Calculated properties

SiH₂I₂* → SiH₂I* + I* on Br-precovered, Si-terminated tetragonal MoSi₂(112) (6.5 Br/nm²), in-plane cell area 1.24 nm² / harmonic transition-state theory on r²SCAN+rVV10//rev-vdW-DF2 (remark: the same calculation in rev-vdW-DF2 missed its lab check on clean surfaces' barriers; the layer has a lower arrangement that the search missed; the barrier may be too high, as the path starts above the reactants' lowest state; the surface itself rearranges; the layer rearranges into a higher form than its reference, and a lower one may exist) / log10(reaction probability per collision from the gas) at 300 °C, site blocking by the layer ignored -21.7
bare Ru(0001), C atom (in C3H9Si; bonded to 3 H and Si, and to Ru of the surface; one of 2 alike) of the adsorbed product of the step SiMe3(NMe2) → SiMe3* + NMe2*, coverage 0.99 per nm² / PBEsol ΔSCF on r²SCAN+rVV10 geometries (remark: its lab check passed, but had no case like this; the product may have lower forms) / C 1s core-level binding energy (CLBE, Fermi-level reference, aligned to one measured peak) 283.81 eV